Simulation summary

Ti4IrAu (space group P4/mmm, no. 123)
functional: r²SCAN-L
calculated band gap: 0.00 eV

CaSO (space group Imm2, no. 44)
functional: PBEsol
calculated band gap: 1.16 eV

NiHfAs2, (001)-oriented film, thickness ≈ 13 Å, indices referred to the ordered cell
functional: optB86b-vdW
D(E) averaged from about 0.2 eV below to about 0.2 eV above EF: 0.574 states/eV per atom

Pb4Si4Ge5C3 (space group Imm2, no. 44)
functional: PET-MAD-S 1.6 (machine-learned potential)
bulk modulus B0: 65 GPa

L12 Fe3Ga
functional: r²SCAN+rVV10
D(E) averaged from about 0.4 eV below to about 0.4 eV above EF: 0.443 states/eV per atom
spin polarisation of the electronic states near the Fermi level: -45.94 %
maximum spin magnetic moment on a single atom: 2.579 Bohr magnetons
lab value: Fe3Ga (Fm-3m): ordered moment 2.18 μB (for Fe, 298 K, site D)

CoTeMoO6 (space group P21212, no. 18)
functional: HSE06
remark: not the ground state; doubtful
electron effective mass: 1.41 mₑ

LiBeN (space group P21/c), (001) surface, 9.4 Å film
functional: N12
IP: 4.82 eV

(110) TaV5W4 surface (space group P4/mmm, no. 123), thickness t = 8.7 Å
functional: HSE06
D(E) averaged from about 0.2 eV below to about 0.2 eV above EF: 0.662 states/eV per atom

TiMo3W2PtAl (space group Pm, no. 6)
functional: r2SCAN
mass density: 12.43 g/cm3
mean NN distance: 2.541 Å
cell parameter a: 4.972 Å
lattice constant b: 4.984 Å
c: 4.989 Å
angle between the a and c axes of the conventional cell: 90.10 degrees

ZrTi6Ge4 (space group R-3m), (0001) surface, 7.0 Å film
functional: HSE12s
D(E) averaged from about 0.2 eV below to about 0.2 eV above EF: 0.795 states/eV per atom

La6Te3SeS2 (space group C2/m, no. 12)
functional: PBEsol
atomic volume: 28.9 Å3/atom

Zr2Ti2CrN5 (space group I4/mmm), (110) surface, 8.7 Å film
functional: r²SCAN+rVV10
D(E) averaged from about 0.2 eV below to about 0.2 eV above EF: 0.357 states/eV per atom
spin polarisation of the electronic states near the Fermi level: -7.61 %
maximum spin magnetic moment on a single atom: 3.198 Bohr magnetons

WSi, (101)-oriented film, thickness of about 11 Å, with substitution of the outermost Si by Ge
functional: r2SCAN
E_vac − EF: 4.62 eV

AuSn3Te4 (space group R3m), neutral Te-on-Au antisite, 32-atom cell, from the pure elements
functional: LDA
remark: doubtful: it includes the strain energy of another functional's geometry
formation energy E_f: -0.14 eV

Ir2AuZn3 (space group C2/m), Ga substituting for Zn (8-fold site), 1 in 12
functional: r2SCAN
cell parameter a: 4.239 Å
lattice constant b: 12.75 Å
c: 3.139 Å
average distance from the impurity site to the 8 nearest atoms: 2.599 Å
volumetric strain based on volume per atom: 0.431 %

MoCo2Al (space group Fm-3m, no. 225)
functional: PBEsol+DMFT
largest lasting magnetic moment of any d shell in the paramagnetic regime: 0.699 Bohr magnetons
largest unscreened (instantaneous) d-shell local moment: 1.777 Bohr magnetons
effective mass enhancement: 2.161

YbFe2Ge2 (space group I4/mmm)
functional: HISS
D(E) averaged from about 0.2 eV below to about 0.2 eV above EF: 0.453 states/eV per atom
spin polarisation of the electronic states near the Fermi level: -17.35 %

(11-20) CaAlAsO surface (space group P63mc, no. 186), thickness t = 3.9 Å
functional: r²SCAN+D3(BJ)
IP: 4.98 eV

Ca2Pt3CuGa4 (space group P-4m2)
functional: r²SCAN+D3(BJ)-ATM
D(E) averaged from about 0.4 eV below to about 0.4 eV above EF: 0.446 states/eV per atom

SnPtS3Se (space group Cm), neutral S-on-Se antisite, 36-atom cell, from the pure elements
functional: rVV10
formation energy E_f: -0.34 eV

Ca2Pt3AlGe4 (space group P-4m2), neutral Pt vacancy (5-fold site), 30-atom cell
functional: r2SCAN
D(E) averaged from about 0.4 eV below to about 0.4 eV above EF: 0.365 states/eV per atom

theta-aluminium oxide
functional: AM05
remark: doubtful: it includes the strain energy of another functional's geometry
formation energy from the elements: -3.02 eV per atom
lab value: Al2O3 (α, R-3c): formation enthalpy -1669.8 kJ/mol (298 K)

(001) TiVO4 surface (space group Pmma, no. 51), thickness t = 9.4 Å
functional: LDA
net spin moment: 0.16 μ_B/atom

(010) K2S2O5 surface (space group P21/m, no. 11), thickness t = 9.2 Å
functional: vdW-DF2
IP: 6.17 eV